| Compound | System | Method | Remark | Result |
|---|---|---|---|---|
| gaseous BiBr3 | name: bismuth tribromide | G0W0@ωB97X-D3(BJ)//ωB97X-D3(BJ) | not checked against measurements | binding energy of occupied level 2 counted down from the HOMO, degenerate levels counted once 10.6 eV; binding energy of occupied level 3 counted down from the HOMO, degenerate levels counted once 11.1 eV; binding energy of occupied level 4 counted down from the HOMO, degenerate levels counted once 12.1 eV; binding energy of occupied level 5 counted down from the HOMO, degenerate levels counted once 12.8 eV; binding energy of occupied level 6 counted down from the HOMO, degenerate levels counted once 19.2 eV; binding energy of occupied level 7 counted down from the HOMO, degenerate levels counted once 23.9 eV |
| gaseous Sn(SiH3)4 | name: tetrakis(silyl)tin | G0W0@ωB97X-D3(BJ)//ωB97X-D3(BJ) | not checked against measurements | binding energy of occupied level 2 counted down from the HOMO, degenerate levels counted once 12.6 eV; binding energy of occupied level 3 counted down from the HOMO, degenerate levels counted once 12.8 eV; binding energy of occupied level 4 counted down from the HOMO, degenerate levels counted once 14.6 eV; binding energy of occupied level 5 counted down from the HOMO, degenerate levels counted once 17.8 eV; binding energy of occupied level 6 counted down from the HOMO, degenerate levels counted once 18.6 eV |
| gaseous SbF2Br | name: bromodifluoroantimony | G0W0@ωB97X-D3(BJ)//ωB97X-D3(BJ) | not checked against measurements | binding energy of occupied level 2 counted down from the HOMO, degenerate levels counted once 11.5 eV; binding energy of occupied level 3 counted down from the HOMO, degenerate levels counted once 11.7 eV; binding energy of occupied level 4 counted down from the HOMO, degenerate levels counted once 14.2 eV; binding energy of occupied level 5 counted down from the HOMO, degenerate levels counted once 14.7 eV; binding energy of occupied level 6 counted down from the HOMO, degenerate levels counted once 15.0 eV; binding energy of occupied level 7 counted down from the HOMO, degenerate levels counted once 15.7 eV |